Task: estimate the SevenNet-l3i5 (machine-learned potential) result for Ag2ZnF5 (Cmcm).
Answer: ΔEf -1.6 eV per atom

Q: What does PET-MAD-S 1.6 (machine-learned potential) give for CuPt3 (R-3m, no. 166)?
A: The ΔEf is -0.1 eV per atom.

Q: What does r²SCAN+SOC give for BiMoTi4 (C2/m, no. 12) (remark: doubtful: it includes the strain energy of another functional's geometry)?
A: The ΔEf is -0.1 eV per atom.

Q: What does PBEsol give for Bi3SbTe6 (P21/m)?
A: The ΔEf is -0.1 eV per atom.

Q: What does PET-OMAD-S (machine-learned potential) give for Hg2Se2Te3Zn3 (R3m, no. 160)?
A: The ΔEf is -0.3 eV per atom.

Q: What does r2SCAN give for Ti4CuBi2 (I4/mcm)?
A: The ΔEf is -0.2 eV per atom.

Task: estimate the PBEsol result for AlInPSb (P3m1, no. 156).
Answer: ΔEf -0.2 eV per atom

Q: What does HSE06 give for CuInSn (F-43m, no. 216) (remark: doubtful: it includes the strain energy of another functional's geometry)?
A: The ΔEf is 0.0 eV per atom.

Task: estimate the MS0 result for Bi2La3Te (P-3m1, no. 164) (remark: doubtful: it includes the strain energy of another functional's geometry).
Answer: ΔEf -1.4 eV per atom

Q: What does optB88-vdW give for Cr9Mo2W2 (R3m, no. 160) (remark: doubtful: it includes the strain energy of another functional's geometry)?
A: The ΔEf is 0.1 eV per atom.

Task: estimate the BEEF-vdW result for In2Te5 (Cmc21, no. 36) (remark: doubtful: it includes the strain energy of another functional's geometry).
Answer: ΔEf -0.2 eV per atom
In experiments on In2Te5 (phase not stated), the formation enthalpy is -175.3 kJ/mol (298.15 K).

Q: What does LDA give for Li3Hg2In3Se3S5 (P1) (remark: doubtful: it includes the strain energy of another functional's geometry)?
A: The ΔEf is -0.8 eV per atom.